Y4Pd3Ge (space group Pmm2), neutral Y vacancy (next to 1 Ge and 6 Pd), 32-atom cell by r2SCAN → mean outward shift of the defect site's first shell of neighbours 0.038 Å, largest shift of a host atom 0.128 Å